Computed values

| formula | symmetry | system | method | remark | result | measured |
|---|---|---|---|---|---|---|
| Ni$_{4}$Pt$_{2}$FeMn | P$\bar{4}$m2 | (1,1) superlattice | SevenNet-0 (machine-learned potential) | - | bulk modulus K 146 GPa | - |
| CaAsH | R3m | - | r2SCAN | - | C$_{33}$ 74.34 GPa; C$_{44}$ 33.56 GPa; Hill-averaged Poisson ratio 0.242; v$_{L}$ (polycrystal) 4.809 km s⁻¹; v$_{t}$ (polycrystal) 2.805 km s⁻¹; Debye characteristic temperature from elastic data 346.2 K | - |
| WMoB$_{2}$O$_{8}$ | P$\bar{4}$ | (1,1) superlattice | SevenNet-l3i5 (machine-learned potential) | - | volume per atom 15.8 A^3/atom | - |
| W$_{5}$Mo$_{5}$Nb$_{2}$ | P2/m | (1,1) superlattice | PET-OMat-S (machine-learned potential) | - | ΔE$_{f}$ -0.05 eV per atom | - |
| β-MoGe$_{2}$ | I4/mmm | - | PBEsol | - | ΔE$_{f}$ -0.24 eV per atom | - |
| AgAu | R$\bar{3}$m | - | WC | doubtful: it includes the strain energy of another functional's geometry | ΔE$_{f}$ -0.04 eV per atom | Ag0.5Au0.5 (alloy, Fm-3m): formation enthalpy -0.95 kcal/mol (solid solution) |
| TaPdPtNi | P4/nmm | 1 + 1 superlattice | r2SCAN | - | ΔE$_{f}$ -0.54 eV per atom | - |
| PbAlAg$_{2}$La | I4mm | (3,3) superlattice | PBEsol | - | D(E) averaged from about 0.4 eV below to about 0.4 eV above E$_{F}$ 0.475 states/eV per atom | - |
| Pb$_{2}$AgMgLa$_{4}$ | P4/mmm | (3,3) superlattice | PBEsol | - | D(E) averaged from about 0.4 eV below to about 0.4 eV above E$_{F}$ 0.893 states/eV per atom | - |
| AuCuRb$_{2}$C$_{4}$ | P4/mmm | (1,1) superlattice | r2SCAN | - | volume per atom 25.6 A^3/atom | - |
| Pb$_{4}$SrBa | P2$_{1}$/m | (2,2) superlattice | r2SCAN | - | volume per atom 36.5 A^3/atom | - |
| Ta$_{2}$LuYS$_{8}$ | P2/m | (1,1) superlattice | SevenNet-0+D3(BJ) (machine-learned potential) | - | ΔE$_{f}$ -1.41 eV per atom | - |